First-principles data

Au [Fm-3m] by r2SCAN → shear modulus 18 GPa, Young's modulus of elasticity 52 GPa; vs experimental value: shear modulus 28.5 GPa (polycrystal, hard-drawn), Young's modulus 78 GPa (fcc)
V2IrC [P63/mmc, #194] by r2SCAN → shear modulus 160 GPa, Young's modulus of elasticity 405 GPa
TiAl3 (titanium trialuminide) [I4/mmm, #139] by r2SCAN → shear modulus 97 GPa, Young's modulus of elasticity 227 GPa; vs experimental value: TiAl3 (DO_22, I4/mmm): Young's modulus 216 GPa (298 K); TiAl3 (tI8, I4/mmm): shear modulus 93 GPa (polycrystal, average of single-crystal constants)
YAl7Si16O40(O2)4 [P1, #1] by r2SCAN+rVV10 → shear modulus 34 GPa, Young's modulus of elasticity 87 GPa
Nb15VN20 [Cm] by r2SCAN → shear modulus 170 GPa, Young's modulus of elasticity 424 GPa
Zr3Nb2Ge3 [P63/mcm] by r2SCAN → shear modulus 73 GPa, Young's modulus of elasticity 188 GPa
Mg2Ni4C [I41/amd, #141] by PBEsol → shear modulus 72 GPa, Young's modulus of elasticity 187 GPa
PrNiSi2 [Cmcm, #63] by PBEsol → shear modulus 74 GPa, Young's modulus of elasticity 186 GPa